Calculated properties

orthorhombic Li2SiO3 (dilithium metasilicate) (Cmc21), aluminum-for-silicon substitution (Al_Si), 1 in 6
functional: DFT-PBEsol
ΔE_sub: 2.84 eV

cubic ScCu4In (F-43m), zinc-for-copper substitution (Zn_Cu), 1 in 16
functional: r2SCAN+rVV10
ΔE_sub: 0.17 eV

GaAl3N2As2 (P3m1), Si substituting for As (next to 4 Al), 1 in 8
functional: DFT-r2SCAN
unit cell dimension a: 3.528 Å
c lattice constant: 11.98 Å
mean dopant–neighbour distance over the 4 closest atoms: 2.372 Å
change in average atomic volume: -0.570 %

triclinic RuSi4P4 (P1), lead-for-phosphorus substitution (Pb_P) (site 2 of 4), 1 in 16
functional: DFT (LDA)
remark: doubtful
total magnetic moment per cell: 0.357 μ_B
highest spin moment of any atom: 0.049 μ_B

triclinic ordered Mg0.5Cd0.25Hg0.25Se (P1), antimony-for-mercury substitution (Sb_Hg), 1 in 4
functional: HSE12
remark: doubtful
calculated largest E_g near the Fermi energy: 1.427 eV

MgAl2O4 (I41/amd), Cr substituting for Al, 1 in 8
functional: N12
total magnetic moment per cell: 3 μ_B
highest spin moment of any atom: 2.755 μ_B

tetragonal Mn2Ga3 (P4/m), lead-for-gallium substitution (Pb_Ga) (next to 8 Ga and 4 Mn), 1 in 18
functional: DFT-PBEsol
ΔE_sub: 2.42 eV

tetragonal AcOCl (actinium oxychloride) (P4/nmm), neutral actinium vacancy (V_Ac), 24-atom cell, from the pure elements
functional: DFT-r2SCAN
E_f: 14.23 eV

SnZnSeTe (P63mc), sheet, 1 layer
functional: r2SCAN+rVV10
average nearest-neighbor distance: 2.640 Å
distance between the outermost atomic planes: 5.015 Å
unit cell dimension a: 4.074 Å

orthorhombic TaO2F (tantalum dioxide fluoride) (Imma), hafnium-for-tantalum substitution (Hf_Ta), 1 in 8
functional: DFT-HSE06
remark: doubtful
total magnetic moment per cell: 1 μ_B

monoclinic MgSb2F8 (C2/m)
functional: PET-MAD-S 1.6+D3(BJ) (machine-learned potential)
remark: without LO-TO splitting
highest Γ-point phonon frequency: 543 cm⁻¹

tetragonal Ti4MoIr3 (I4/mmm)
functional: DFT-r2SCAN
volume: 14.9 Å3/atom